With DFT-r2SCAN, we obtain for tetragonal WAgGa [P4/nmm, No. 129] a resistivity ρ at 300 K of 34 uOhm cm.
Calculations on TaAu3 [P-6m2] with DFT-PBEsol yield a resistivity ρ at 300 K of 13 uOhm cm.
Calculations on orthorhombic LaYGe2 [Amm2, No. 38] with DFT-r2SCAN yield a resistivity ρ at 300 K of 60 uOhm cm.
Calculations on hexagonal Ti3AuN2 [P63/mmc, No. 194] with DFT-r2SCAN yield a resistivity ρ at 300 K of 42 uOhm cm.
Calculations on cubic Au3In [Pm-3m, No. 221] with DFT-r2SCAN yield a resistivity ρ at 300 K of 18 uOhm cm.
With DFT-PBEsol, we obtain for cubic Ca3Y [Pm-3m, No. 221] a resistivity ρ at 300 K of 89 uOhm cm.
With DFT-PBEsol, we obtain for TiMoSi2 [Pmm2] a resistivity ρ at 300 K of 17 uOhm cm.
Calculations on Hf4CN3 [Cmmm] with DFT-PBEsol yield a resistivity ρ at 300 K of 12 uOhm cm.
Calculations on MoRuGe [P-6m2] with DFT-r2SCAN yield a resistivity ρ at 300 K of 14 uOhm cm.
Calculations on Ca2AgY [P4mm] with DFT-PBEsol yield a resistivity ρ at 300 K of 46 uOhm cm.
Calculations on Zr2AlC MAX phase [P63/mmc] with DFT-PBEsol yield a resistivity ρ at 300 K of 19 uOhm cm.
With DFT-PBEsol, we obtain for monoclinic TaReMoP3 [Cm, No. 8] a resistivity ρ at 300 K of 19 uOhm cm.
With DFT-r2SCAN, we obtain for Ba2Zn2SiSn [P-6m2] (remark: doubtful) a resistivity ρ at 300 K of 60 uOhm cm.
With DFT-PBEsol, we obtain for CuAuAgIn [P42/mmc] (on the lattice of PdAuAgIn) a resistivity ρ at 300 K of 8 uOhm cm.
Calculations on Nb2IrCo5 [Amm2] with DFT-PBEsol yield a resistivity ρ at 300 K of 14 uOhm cm.
With DFT-PBEsol, we obtain for rhombohedral Zr2GaC [R-3m, No. 166] a resistivity ρ at 300 K of 20 uOhm cm.
Calculations on tetragonal WNi3Cu2 [P4/mmm, No. 123] (with the lattice vectors of WNi3Zn2) with DFT-PBEsol yield a resistivity ρ at 300 K of 15 uOhm cm.
With DFT-r2SCAN, we obtain for tetragonal CaCo2BP [I4mm, No. 107] a resistivity ρ at 300 K of 17 uOhm cm.
Calculations on tetragonal Mg5Co [P4/mmm, No. 123] with DFT-r2SCAN yield a resistivity ρ at 300 K of 6 uOhm cm.
With DFT-r2SCAN, we obtain for TaV2MoP4 [Pmm2] a resistivity ρ at 300 K of 36 uOhm cm.
Calculations on tetragonal Zr4RhGa [I422, No. 97] with DFT-r2SCAN yield a resistivity ρ at 300 K of 73 uOhm cm.
With DFT-PBEsol, we obtain for Ta3TiV2N6 [P-6] a resistivity ρ at 300 K of 22 uOhm cm.
Calculations on orthorhombic NbV2C [Cmcm, No. 63] with DFT-r2SCAN yield a resistivity ρ at 300 K of 16 uOhm cm.
With DFT-r2SCAN, we obtain for tetragonal IrRh2Pt [I-4m2, No. 119] a resistivity ρ at 300 K of 8 uOhm cm.